DFT results

rev-vdW-DF2 run on the reaction SiH4* → SiH3* + H* on Ru(0001) precovered with 11.8 F per nm², 1.02 nm² cell (remark: this method missed its lab check on clean surfaces' barriers; an adsorbed state may be short-lived; the barrier may be too high, as the path starts above the reactants' lowest state; the layer rearranges into a higher form than its reference, and a lower one may exist; a lower path, on which other bonds change too, may exist; the barrier may be too low, as DFT didn't follow the whole path) finished: transition-state energy relative to the separately adsorbed products = 1.02 eV